GGA-PBEsol run on Co₃Pd (P4/mmm) finished: lattice constant a = 2.568 Å, cell length c = 7.025 Å
r²SCAN run on open-framework Si (Si24) (Cmcm), Co substituting for Si (site 1 of 3), 1 in 60 finished: lattice constant a = 3.807 Å, b-axis lattice constant = 10.72 Å, cell length c = 12.71 Å, average bond length at the dopant site (4 nearest neighbors) = 2.278 Å, change in average atomic volume = -0.441 %
r2SCAN+D3(BJ) run on HfS₂Se₄Sn₂ (P3m1) finished: lattice constant a = 3.753 Å, cell length c = 18.43 Å
r²SCAN run on MgRhPdZn (F-43m), Ca substituting for Mg, 1 in 8 finished: lattice constant a = 6.140 Å, average bond length at the dopant site (8 nearest neighbors) = 2.739 Å, change in average atomic volume = 2.004 %
r²SCAN run on AsGa₂P (P3m1), Si_P defect (site 1 of 2), 1 in 8 finished: lattice constant a = 3.917 Å, cell length c = 12.98 Å, average bond length at the dopant site (4 nearest neighbors) = 2.377 Å, change in average atomic volume = 0.412 %
r²SCAN run on Mg2TiPd9 (P4/mmm) finished: lattice constant a = 3.916 Å, cell length c = 11.78 Å
HSE run on HgSe₄Zn₃ (Pmn2₁), Cd_Zn defect (site 2 of 2), 8.33% Cd finished: lattice constant a = 8.255 Å, b-axis lattice constant = 7.139 Å, cell length c = 6.770 Å, average bond length at the dopant site (4 nearest neighbors) = 2.636 Å, change in average atomic volume = 1.411 %
r²SCAN run on Ti3Cr3CN5 (P3m1) (remark: not the ground state) finished: lattice constant a = 2.988 Å, cell length c = 14.52 Å
HSE run on Cu2ZnSnS4 (I-42m), Ge substituting for Zn, 1 in 4 finished: lattice constant a = 5.497 Å, cell length c = 10.93 Å, average bond length at the dopant site (4 nearest neighbors) = 2.580 Å, change in average atomic volume = 2.224 %
HSE run on AuS₂ScSeSn (Cmcm) finished: lattice constant a = 3.872 Å, b-axis lattice constant = 14.30 Å, cell length c = 10.23 Å, theoretical density = 5.906 g/cm³, mean nearest-neighbor separation = 2.512 Å, smallest interatomic separation = 2.347 Å
HSE run on GeMgPb₂S₄ (Pmm2) finished: lattice constant a = 3.911 Å, b-axis lattice constant = 5.729 Å, cell length c = 8.125 Å, theoretical density = 5.834 g/cm³, mean nearest-neighbor separation = 2.694 Å, mean separation ⟨d⟩ between sulfur and its 6 closest neighbors = 2.841 Å
r²SCAN run on CuGa₂LaMg (I4̄m2), Pb_Mg defect, 1 in 5 finished: lattice constant a = 4.326 Å, cell length c = 11.03 Å, average bond length at the dopant site (4 nearest neighbors) = 2.725 Å, change in average atomic volume = 0.971 %
r²SCAN run on C₂FeU (P4/nmm), Lu_U defect, 1 in 8 finished: lattice constant a = 3.498 Å, cell length c = 7.085 Å, average bond length at the dopant site (13 nearest neighbors) = 2.695 Å, change in average atomic volume = -0.278 %
r²SCAN run on Cu₂S₃Sn (Cc), I_S defect (site 3 of 3), 1 in 18 finished: lattice constant a = 6.666 Å, b-axis lattice constant = 11.62 Å, cell length c = 6.781 Å, average bond length at the dopant site (4 nearest neighbors) = 2.799 Å, change in average atomic volume = 2.881 %
r²SCAN run on BiC₂InNb₄ (P6̄m2) finished: lattice constant a = 3.292 Å, cell length c = 13.91 Å, theoretical density = 9.154 g/cm³, mean nearest-neighbor separation = 2.412 Å, smallest interatomic separation = 2.207 Å
GGA-PBEsol run on NY₃Zn (Pnma) finished: lattice constant a = 6.689 Å, b-axis lattice constant = 9.352 Å, cell length c = 6.593 Å